We ran r2SCAN on HSE06 geometries on a Cu dopant on a Si site in quartz (SiO2) (P3221) (charge -1, spin 1, about C2 symmetry, nucleus: Cu with 4 O at 1.81 to 1.82 Å, part of the defect and with the most spin) and found that its site spin magnetisation (Voronoi-cell integration) is 1.081 electrons.

We ran DD-PBE0 on HSE06 geometries on a Mo dopant on a Hf site in monoclinic HfO2 (charge +1, spin 1/2, about C1 symmetry, nucleus: Hf with 7 O at 2.04 to 2.28 Å, 3.4 Å from the atom with the most spin) and found that its site spin magnetisation (Voronoi-cell integration) is 0.004 electrons.

We ran DFT-HSE06 on Cd on a lattice site in c-Si (charge -1, spin 1/2, about Cs symmetry, nucleus: Si with 4 Si at 2.36 Å, 3.72 Å from the atom with the most spin, mean of 2 alike) (remark: sensitive to the k-mesh) and found that its site spin magnetisation (Voronoi-cell integration) is 0.035 electrons, its s-orbital spin population in the atom's PAW sphere is 0.003 electrons, its local p-channel spin population (PAW-sphere projection) is 0.014 electrons and its d-orbital spin population in the atom's PAW sphere is 0.001 electrons.

We ran DD-PBE0 on HSE06 geometries on a divacancy (V2) in α-Ge (at the measured lattice, charge -2, spin 1, about C2h symmetry, nucleus: Ge with 3 Ge at 2.49 to 2.51 Å, 3.35 Å from the atom with the most spin, mean of 2 alike) (remark: the ground state is unsure; probably depends on the cell's size) and found that its site spin magnetisation (Voronoi-cell integration) is 0.074 electrons.

We ran DFT-HSE06 on a Si vacancy in hafnon (HfSiO4) (charge -3, spin 1/2, about Cs symmetry, nucleus: Hf with 8 O at 1.91 to 2.35 Å, 4.5 Å from the atom with the most spin) (remark: this charge is never the stable one) and found that its site spin magnetisation (Voronoi-cell integration) is 0.001 electrons and its d-orbital spin population in the atom's PAW sphere is 0.002 electrons.

When a F dopant on a C site in zinc-blende SiC (3C polytype, charge +2, spin 1/2, about C3v symmetry, nucleus: C with 4 Si at 1.87 to 1.89 Å, 3.57 Å from the atom with the most spin, mean of 3 alike) is calculated with r2SCAN on HSE06 geometries (remark: probably depends on the cell's size), the site spin magnetisation (Voronoi-cell integration) is 0.002 electrons.

When N on O's site next to Si on Ga's site in InGaZnO4 (P2/m) (Ga and Zn ordered in rows, charge +1, spin 1/2, on the O site with 2 Ga and 2 Zn at a mean 2.03 Å, about C1 symmetry, nucleus: Si with 3 O at 1.64 to 1.69 Å and 1 N at 1.76 Å, part of the defect, 1.76 Å from the atom with the most spin) is calculated with r2SCAN on HSE06 geometries, the site spin magnetisation (Voronoi-cell integration) is -0.007 electrons.

When a pair made of Si on the N site and a N vacancy in beta-Si3N4 (charge +1, spin 1/2, on the N site with 3 Si at a mean 1.73 Å and the N site with 3 Si at a mean 1.74 Å, about C1 symmetry, nucleus: Si with 3 N at 1.73 to 1.74 Å, 3.02 Å from the atom with the most spin) is calculated with DD-PBE0 on HSE06 geometries, the site spin magnetisation (Voronoi-cell integration) is 0.205 electrons.

When a Si vacancy in zinc-blende Si0.5Ge0.5 (an ordered alloy, charge -3, spin 1/2, about C2v symmetry, nucleus: Si with 4 Ge at 2.40 Å, 6.23 Å from the atom with the most spin, mean of 4 alike) is calculated with DD-PBE0 on HSE06 geometries, the site spin magnetisation (Voronoi-cell integration) is 0.009 electrons.

When interstitial C next to interstitial C in C (Fd-3m) (charge -1, spin 1/2, about C1 symmetry, nucleus: C with 4 C at 1.53 to 1.55 Å, 2.4 Å from the atom with the most spin) is calculated with r2SCAN on HSE06 geometries, the site spin magnetisation (Voronoi-cell integration) is 0.021 electrons.

We ran DD-PBE0 on HSE06 geometries on a Mg dopant on a Sn site in rutile SnO2 (P42/mnm) (charge -1, spin 1/2, about Cs symmetry, nucleus: Sn with 6 O at 2.01 to 2.14 Å, 2.14 Å from the atom with the most spin) and found that its site spin magnetisation (Voronoi-cell integration) is -0.006 electrons.

We ran DD-PBE0 on HSE06 geometries on O on N's site next to a vacancy of Al in wurtzite AlN (P63mc) (charge 0, spin 1, about Cs symmetry, nucleus: Al with 4 N at 1.87 to 1.89 Å, 1.87 Å from the atom with the most spin, mean of 2 alike, the lower in isotropic coupling's size of 2 such) and found that its site spin magnetisation (Voronoi-cell integration) is -0.001 electrons.

When interstitial O in cubic Y2O3 (Ia-3) (charge -1, spin 1/2, about C1 symmetry, nucleus: Y with 6 O at 2.24 to 2.32 Å, 3.96 Å from the atom with the most spin) is calculated with r2SCAN on HSE06 geometries (remark: this charge is never the stable one), the site spin magnetisation (Voronoi-cell integration) is 0.001 electrons.

When P on Si's site next to interstitial H in Si2N2O (Cmc21) (charge -1, spin 1/2, about C1 symmetry, nucleus: Si with 3 N at 1.64 to 1.75 Å and 1 O at 1.65 Å, 4.1 Å from the atom with the most spin) is calculated with r2SCAN on HSE06 geometries (remark: this charge is never the stable one), the site spin magnetisation (Voronoi-cell integration) is 0.009 electrons.

We ran DFT-HSE06 on a Ga vacancy in zinc-blende GaP (F-43m) (charge 0, spin 3/2, about Td symmetry, nucleus: P with 4 Ga at 2.36 to 2.38 Å, 3.9 Å from the atom with the most spin, mean of 12 alike) and found that its site spin magnetisation (Voronoi-cell integration) is 0.039 electrons, its s-orbital spin population in the atom's PAW sphere is 0.002 electrons and its local p-channel spin population (PAW-sphere projection) is 0.024 electrons.

When a pair made of H at an interstitial site and H at an interstitial site in monoclinic ZrO2 (P21/c) (charge +1, spin 1/2, about C1 symmetry, nucleus: Zr with 7 O at 2.05 to 2.29 Å, 3.32 Å from the atom with the most spin) is calculated with DFT-HSE06 (remark: this charge is never the stable one), the site spin magnetisation (Voronoi-cell integration) is 0.046 electrons, the s-orbital spin population in the atom's PAW sphere is 0.003 electrons and the d-orbital spin population in the atom's PAW sphere is 0.031 electrons.